DFT results

Task: estimate the r²SCAN on HSE06 geometries result for a defect pair of Zn on the Ga site and a missing As atom in ZB GaAs (charge -1, spin 1/2, about Cs symmetry, nucleus: Ga with 3 As at 2.49 Å, with the most spin) (remark: this charge is never the stable one).
Answer: ∫(ρ↑ − ρ↓) dV over the atom's Voronoi cell 0.392 electrons

Q: What does PBEsol on HSE06 geometries give for a defect pair of a C-on-Si antisite defect and N on the C site in 3C-SiC [F-43m] (3C polytype, charge 0, spin 1/2, about C3v symmetry, nucleus: Si with 4 C at 1.87 to 1.91 Å, 2.66 Å from the atom with the most spin, mean of 3 alike)?
A: The ∫(ρ↑ − ρ↓) dV over the atom's Voronoi cell is 0.023 electrons.

Task: estimate the DFT-HSE06 result for a defect pair of a substitutional S dopant and Ni at an interstitial site in diamond cubic Si (charge +1, spin 1/2, about C1 symmetry, nucleus: Si with 4 Si at 2.34 to 2.36 Å, 7.01 Å from the atom with the most spin).
Answer: ∫(ρ↑ − ρ↓) dV over the atom's Voronoi cell 0.010 electrons, s-projected spin magnetization within the atom's PAW sphere 0.002 electrons and spin-up minus spin-down p occupation in the atom's PAW sphere 0.002 electrons

Task: estimate the r²SCAN on HSE06 geometries result for a defect pair of Ti on the Hf site and Y on the Hf site in HfSiO₄ [I4₁/amd] (charge 0, spin 1/2, about C1 symmetry, nucleus: Ti with 8 O at 1.96 to 2.57 Å, part of the defect, 2.18 Å from the atom with the most spin).
Answer: ∫(ρ↑ − ρ↓) dV over the atom's Voronoi cell -0.023 electrons

Q: What does PBEsol on HSE06 geometries give for a defect pair of B on the Si site and Mg on the Si site in beta-Si₃N₄ [P6₃/m] (charge 0, spin 1/2, about C1 symmetry, nucleus: Si with 4 N at 1.63 to 2.03 Å, 2.74 Å from the atom with the most spin)?
A: The ∫(ρ↑ − ρ↓) dV over the atom's Voronoi cell is 0.025 electrons.

Task: estimate the r²SCAN on HSE06 geometries result for N on O's site next to Sc on Hf's site in monoclinic HfO2 [P21/c] (charge -1, spin 1/2, on the O site with 4 Hf at a mean 2.20 Å, about C1 symmetry, nucleus: O with 2 Hf at 2.04 to 2.10 Å and 1 Sc at 2.07 Å, 2.63 Å from the atom with the most spin, mean of 2 alike) (remark: this charge is never the stable one).
Answer: ∫(ρ↑ − ρ↓) dV over the atom's Voronoi cell 0.039 electrons

Q: What does r²SCAN on HSE06 geometries give for a substitutional Nb dopant in diamond (C) (charge 0, spin 1/2, about D2d symmetry, nucleus: C with 4 C at 1.54 to 1.56 Å, 2.96 Å from the atom with the most spin, mean of 4 alike)?
A: The ∫(ρ↑ − ρ↓) dV over the atom's Voronoi cell is -0.001 electrons.

Task: estimate the PBEsol on HSE06 geometries result for a defect pair of F on the O site and a missing Si atom in zircon (ZrSiO₄) (charge 0, spin 1/2, about Cs symmetry, nucleus: Si with 4 O at 1.62 to 1.63 Å, 3.38 Å from the atom with the most spin).
Answer: ∫(ρ↑ − ρ↓) dV over the atom's Voronoi cell 0.000 electrons